{"compound": "surface-fluorinated bixbyite Y2O3(111) (3.1 F_br/nm²)", "system": "surface Y atom (bonded to 5 O and F, and to O of the adsorbate; 1.2 Å below the adsorbate-free surface's top heavy atom) beside reacted MoO2Cl2 (split into ClMoO2 (on O and Y) and Cl (on Y)), coverage 0.52 per nm²", "method": "HSE06 ΔSCF on r2SCAN+rVV10 geometries", "remark": "its lab check passed, but had no case like this; other products may be lower; less sure for a transition metal in a compound", "core-level Y 3d5/2 binding-energy shift (relative to the substrate's own line) [eV]": 0.75}